Relaxed structures from a DFT study of these cases:
- the reaction Fe(hfac)* + Cl* + Hhfac(g) → Fe(hfac)2* + HCl(g) at a top Fe atom (originally bonded to 5 Cl) on FeCl2(10-14)
- the reaction Fe(hfac)2* → Fe vacancy + Fe(hfac)2(g) at a top Fe atom (originally bonded to 5 Cl) on FeCl2(10-14)
- the reaction Fe* + 2 Cl* → Fe vacancy + FeCl2(g) at a top Fe atom (originally bonded to 5 Cl) on FeCl2(10-14)
- the reaction Fe* + 2 Cl* + 2 Hhfac(g) → Fe vacancy + Fe(hfac)2(g) + 2 HCl(g) at a top Fe atom (originally bonded to 5 Cl) on FeCl2(10-14)
- the etch reaction FeCl2(s) + 2 Hhfac(g) → Fe(hfac)2(g) + 2 HCl(g) of bulk FeCl2 (C2/m)
- a top Fe atom (originally bonded to 5 Cl) carrying 1 hfac (the surface has 1 Cl fewer) on FeCl2(10-14)
- a top Fe atom (originally bonded to 5 Cl) carrying 2 hfac (the surface has 2 Cl fewer) on FeCl2(10-14)

They can include metastable forms and reference structures, such as a clean host or a free molecule. Learned potentials proposed many of the starting structures, and made any amorphous part.

A slab (C10Cl46F12Fe24H2O4, net moment 96 μB), relaxed in r2SCAN+rVV10 with the first 18 atoms held:
98
Lattice="12.7054 0 0 4.7494 11.7843 0 0 0 27.5" pbc="T T F"
Cl 12.694 0.236 6
Cl 2.897 2.197 6.006
Cl 5.807 4.163 6.002
Cl 8.714 6.128 6.001
Cl 11.624 8.093 6
Cl 14.535 10.052 6.007
Cl 7.803 0.85 6.391
Cl 10.709 2.814 6.392
Cl 13.62 4.779 6.391
Cl 3.822 6.742 6.392
Cl 6.731 8.708 6.392
Cl 9.64 10.672 6.392
Fe 10.369 0.434 6.54
Fe 13.275 2.403 6.539
Fe 3.48 4.364 6.538
Fe 6.388 6.33 6.539
Fe 9.296 8.295 6.538
Fe 12.207 10.258 6.539
Cl 8.319 3.376 8.847
Fe 13.604 4.872 8.846
Cl 10.176 0.465 8.93
Fe 7.808 0.964 8.867
Cl 5.415 1.399 8.936
Cl 13.1 2.423 8.918
Fe 10.717 2.907 8.866
Cl 3.277 4.407 8.917
Cl 11.226 5.323 8.899
Cl 6.199 6.379 8.911
Fe 3.816 6.852 8.851
Cl 9.127 8.339 8.912
Fe 6.725 8.822 8.86
Cl 4.316 9.274 8.924
Cl 12.023 10.311 8.928
Fe 9.629 10.767 8.86
Cl 14.132 7.311 8.962
Cl 7.248 11.227 8.953
Cl 10.684 2.971 11.339
Fe 8.262 3.392 11.302
Cl 5.83 3.859 11.272
Cl 13.564 4.903 11.35
Cl 8.791 5.828 11.308
Cl 3.819 6.884 11.329
Cl 6.746 8.842 11.324
Cl 7.803 1.038 11.381
Fe 5.363 1.46 11.438
Cl 2.912 1.881 11.434
Fe 11.201 5.384 11.416
Cl 11.702 7.809 11.362
Fe 4.32 9.271 11.39
Cl 9.632 10.833 11.38
Fe 14.088 7.338 11.462
Fe 7.239 11.254 11.485
Cl 4.846 11.689 11.607
Cl 14.636 9.789 11.692
Fe 5.712 4.012 13.648
Fe 8.55 6.048 13.698
Fe 11.681 7.754 13.746
Fe 2.834 1.899 13.826
Cl 8.171 3.619 13.785
Cl 4.442 9.154 13.825
Cl 5.342 1.556 13.865
Cl 11.113 5.418 13.89
Cl 14.112 7.165 13.858
Cl 3.402 4.188 13.959
Cl 7.376 11.273 13.959
Fe 14.665 9.566 14.14
Fe 4.896 11.466 14.122
Cl 9.311 8.128 14.221
Cl 6.299 6.184 14.327
O 10.894 0.268 14.379
O 0.751 1.684 14.44
Cl 12.296 9.88 14.357
F 8.296 0.851 14.932
C 10.624 1.168 15.22
C 12.831 2.266 15.401
C 11.499 2.132 15.738
F 13.733 4.424 15.818
C 9.223 1.104 15.852
O 15.221 9.561 15.985
O 4.974 11.207 16.119
C 13.682 3.177 16.294
F 2.237 2.688 16.35
F 8.895 2.24 16.484
H 11.129 2.757 16.537
F 3.08 6.621 16.632
F 9.19 0.118 16.763
C 15.856 8.961 16.892
C 5.088 10.481 17.131
F 13.926 7.6 17.163
C 15.248 7.622 17.352
F 7.413 10.793 17.402
F 13.219 3.234 17.542
C 4.328 9.367 17.509
C 6.245 10.918 18.049
F 1.347 0.429 18.373
H 4.66 8.805 18.368
F 15.488 7.367 18.646
F 6.324 10.215 19.184

A slab (C10Cl46F12Fe24H2O4, net moment 96 μB), relaxed in r2SCAN+rVV10 with the first 18 atoms held:
98
Lattice="12.7054 0 0 4.7494 11.7843 0 0 0 27.5" pbc="T T F"
Cl 12.694 0.236 6
Cl 2.897 2.197 6.006
Cl 5.807 4.163 6.002
Cl 8.714 6.128 6.001
Cl 11.624 8.093 6
Cl 14.535 10.052 6.007
Cl 7.803 0.85 6.391
Cl 10.709 2.814 6.392
Cl 13.62 4.779 6.391
Cl 3.822 6.742 6.392
Cl 6.731 8.708 6.392
Cl 9.64 10.672 6.392
Fe 10.369 0.434 6.54
Fe 13.275 2.403 6.539
Fe 3.48 4.364 6.538
Fe 6.388 6.33 6.539
Fe 9.296 8.295 6.538
Fe 12.207 10.258 6.539
Cl 10.191 0.473 8.925
Fe 7.793 0.958 8.863
Cl 5.405 1.408 8.903
Cl 13.087 2.429 8.926
Fe 10.71 2.91 8.857
Cl 8.328 3.376 8.869
Cl 3.276 4.393 8.912
Fe 13.601 4.886 8.879
Cl 11.222 5.334 8.857
Cl 6.211 6.362 8.91
Fe 3.822 6.83 8.854
Cl 14.133 7.315 8.945
Cl 9.091 8.358 8.916
Fe 6.706 8.804 8.862
Cl 12.044 10.299 8.918
Fe 9.662 10.79 8.852
Cl 4.339 9.26 8.98
Cl 7.226 11.244 8.961
Cl 7.824 1.026 11.333
Fe 8.265 3.422 11.345
Cl 5.813 3.816 11.306
Fe 11.179 5.374 11.339
Cl 8.717 5.817 11.312
Cl 3.801 6.823 11.322
Cl 11.654 7.77 11.294
Cl 9.671 10.844 11.321
Fe 5.387 1.443 11.435
Cl 10.702 3.003 11.359
Cl 13.581 4.908 11.35
Fe 14.087 7.301 11.431
Cl 6.709 8.797 11.372
Fe 7.21 11.205 11.398
Cl 2.915 1.876 11.543
Fe 4.321 9.216 11.508
Cl 14.686 9.732 11.617
Cl 4.787 11.662 11.709
Fe 5.787 3.984 13.703
Fe 8.689 5.996 13.701
Fe 11.553 8.042 13.692
Cl 8.18 3.493 13.788
Cl 11.06 5.514 13.83
Cl 7.372 11.181 13.785
Cl 5.506 1.493 13.901
Fe 3.176 1.94 13.917
Cl 13.936 7.305 13.861
Cl 3.527 4.292 14.04
Cl 4.333 8.879 13.968
Cl 12.248 10.212 13.99
Fe 4.98 11.115 14.041
Fe 14.639 9.671 14.15
Cl 9.319 8.208 14.305
Cl 6.48 6.175 14.351
F 12.259 1.861 14.464
O 15.554 11.507 14.455
F 10.527 2.793 15.381
C 10.679 0.433 15.521
C 11.397 1.791 15.507
O 2.46 1.656 15.688
O 5.248 11.316 15.962
O 14.424 9.585 16.095
F 12.091 2.006 16.629
C 10.013 0.08 16.674
C 2.806 1.191 16.808
F 4.458 2.903 16.859
C 14.328 10.55 16.894
C 5.837 11.224 17.064
F 5.113 0.868 17.211
F 4.722 9.15 17.34
C 4.111 1.741 17.418
C 2.162 0.197 17.535
H 9.949 0.795 17.481
C 5.24 10.173 18.019
F 12.396 9.89 18.054
C 13.692 10.183 18.241
H 7.304 11.74 18.512
F 4 1.929 18.74
F 16.948 10.74 18.733
F 14.288 9.112 18.766
F 6.137 9.696 18.888
F 13.765 11.184 19.129

A slab (C10Cl46F12Fe24H2O4, net moment 96 μB), relaxed in r2SCAN+rVV10 with the first 18 atoms held:
98
Lattice="12.7054 0 0 4.7494 11.7843 0 0 0 27.5" pbc="T T F"
Cl 12.694 0.236 6
Cl 2.897 2.197 6.006
Cl 5.807 4.163 6.002
Cl 8.714 6.128 6.001
Cl 11.624 8.093 6
Cl 14.535 10.052 6.007
Cl 7.803 0.85 6.391
Cl 10.709 2.814 6.392
Cl 13.62 4.779 6.391
Cl 3.822 6.742 6.392
Cl 6.731 8.708 6.392
Cl 9.64 10.672 6.392
Fe 10.369 0.434 6.54
Fe 13.275 2.403 6.539
Fe 3.48 4.364 6.538
Fe 6.388 6.33 6.539
Fe 9.296 8.295 6.538
Fe 12.207 10.258 6.539
Fe 7.805 0.957 8.846
Cl 7.21 11.285 8.768
Cl 10.189 0.481 8.927
Cl 5.392 1.413 8.917
Cl 13.073 2.44 8.927
Fe 10.685 2.928 8.866
Cl 8.304 3.38 8.851
Cl 3.272 4.413 8.919
Fe 13.585 4.889 8.878
Cl 11.21 5.341 8.851
Cl 6.196 6.41 8.922
Fe 3.814 6.846 8.86
Cl 14.134 7.327 8.946
Cl 9.065 8.365 8.91
Fe 6.696 8.868 8.875
Cl 12.026 10.314 8.92
Fe 9.629 10.791 8.862
Cl 4.328 9.281 8.951
Fe 7.159 11.25 11.138
Cl 7.821 1.066 11.325
Fe 8.199 3.456 11.341
Cl 5.751 3.866 11.285
Cl 13.577 4.907 11.341
Fe 11.181 5.38 11.337
Cl 8.702 5.836 11.286
Cl 11.615 7.774 11.281
Cl 9.577 10.814 11.311
Fe 5.377 1.453 11.409
Cl 10.662 3.027 11.361
Cl 3.806 6.906 11.364
Fe 14.042 7.324 11.425
Cl 6.751 8.927 11.397
Fe 4.27 9.269 11.458
Cl 2.909 1.746 11.617
Cl 14.594 9.777 11.589
Cl 4.792 11.635 11.646
Fe 5.754 3.978 13.674
Fe 8.569 6.14 13.672
Fe 11.528 7.997 13.693
Cl 5.488 1.478 13.784
Cl 8.106 3.607 13.802
Cl 10.973 5.581 13.839
Cl 13.939 7.276 13.8
Cl 4.311 9.275 13.94
Cl 12.167 10.186 13.926
Fe 3.034 1.835 14.098
Cl 13.363 2.031 14.139
Cl 6.315 6.286 14.131
Fe 14.567 9.7 14.057
Cl 9.248 8.295 14.304
Fe 17.216 11.679 14.255
Cl 3.564 4.11 14.41
O 15.164 11.629 14.694
F 10.567 2.476 14.875
O 2.884 0.331 15.302
C 9.938 0.38 15.772
C 10.274 1.854 16.013
O 14.31 9.31 15.981
O 4.977 11.316 16.105
F 10.207 11.234 16.224
C 7.89 11.679 16.466
F 9.255 2.495 16.602
F 11.337 1.954 16.829
C 13.847 10.13 16.806
C 13.967 11.526 16.755
F 4.872 1.444 16.853
C 4.574 0.135 16.962
C 5.649 10.848 17.051
C 7.016 11.013 17.307
F 4.257 8.981 17.414
F 12.052 8.785 17.5
H 8.818 0.331 17.565
C 13.097 9.48 17.977
C 4.812 10.024 18.044
H 7.405 10.617 18.231
F 9.502 11.569 18.24
F 16.519 10.775 18.543
F 13.896 8.633 18.631
F 12.63 10.379 18.851
F 5.527 9.558 19.073

A slab (C10Cl46F12Fe24H2O4, net moment 96 μB), relaxed in r2SCAN+rVV10 with the first 18 atoms held:
98
Lattice="12.7054 0 0 4.7494 11.7843 0 0 0 27.5" pbc="T T F"
Cl 12.694 0.236 6
Cl 2.897 2.197 6.006
Cl 5.807 4.163 6.002
Cl 8.714 6.128 6.001
Cl 11.624 8.093 6
Cl 14.535 10.052 6.007
Cl 7.803 0.85 6.391
Cl 10.709 2.814 6.392
Cl 13.62 4.779 6.391
Cl 3.822 6.742 6.392
Cl 6.731 8.708 6.392
Cl 9.64 10.672 6.392
Fe 10.369 0.434 6.54
Fe 13.275 2.403 6.539
Fe 3.48 4.364 6.538
Fe 6.388 6.33 6.539
Fe 9.296 8.295 6.538
Fe 12.207 10.258 6.539
Cl 10.184 0.474 8.928
Fe 7.802 0.947 8.858
Cl 5.404 1.396 8.914
Cl 13.08 2.435 8.919
Fe 10.709 2.921 8.867
Cl 8.327 3.368 8.857
Cl 3.292 4.415 8.914
Fe 13.612 4.889 8.861
Cl 11.213 5.338 8.862
Cl 6.17 6.396 8.916
Fe 3.785 6.866 8.868
Cl 14.123 7.317 8.938
Cl 9.126 8.334 8.913
Fe 6.738 8.819 8.856
Cl 4.322 9.307 8.948
Cl 12.024 10.3 8.925
Fe 9.631 10.769 8.861
Cl 7.241 11.225 8.92
Fe 8.241 3.41 11.331
Cl 5.812 3.837 11.25
Cl 13.581 4.906 11.322
Fe 11.172 5.319 11.324
Cl 8.722 5.8 11.322
Cl 11.669 7.738 11.346
Cl 6.756 8.857 11.327
Cl 7.798 1.032 11.353
Fe 5.357 1.437 11.418
Cl 2.912 1.875 11.435
Cl 10.685 2.967 11.365
Cl 3.773 6.91 11.359
Fe 4.33 9.327 11.396
Cl 9.632 10.82 11.361
Fe 7.225 11.253 11.423
Fe 14.073 7.318 11.477
Cl 14.587 9.765 11.596
Cl 4.832 11.741 11.618
Fe 5.768 3.988 13.616
Fe 8.608 6.009 13.719
Fe 2.906 1.955 13.843
Cl 8.163 3.517 13.785
Cl 11.05 5.426 13.838
Fe 11.588 7.858 13.761
Cl 4.334 9.219 13.801
Cl 5.351 1.537 13.86
Cl 3.454 4.246 13.893
Cl 13.993 7.203 13.917
Cl 7.343 11.283 13.925
Fe 14.508 9.571 14.007
Cl 12.169 10.046 14.1
Fe 4.931 11.545 14.147
Cl 6.366 6.174 14.297
O 11.005 0.589 14.381
Cl 9.311 8.122 14.365
O 0.906 1.788 14.523
F 8.513 0.76 15.319
C 10.817 1.368 15.341
C 13.067 2.338 15.548
O 15.012 9.884 15.833
C 11.753 2.232 15.94
C 9.464 1.285 16.077
F 14.023 4.447 16.063
O 4.926 11.183 16.08
F 2.548 2.671 16.364
C 1.29 3.169 16.443
F 9.058 2.487 16.514
H 11.443 2.78 16.816
C 15.423 9.351 16.901
F 13.275 8.349 17.049
F 14.997 7.035 17.096
C 4.888 10.516 17.137
F 9.621 0.508 17.167
F 7.212 10.209 17.387
C 14.534 8.238 17.483
C 3.891 9.638 17.584
F 13.63 3.127 17.723
C 6.138 10.713 18.011
F 1.607 0.241 18.201
H 4.057 9.136 18.525
F 14.516 8.252 18.823
F 6.045 10.133 19.213
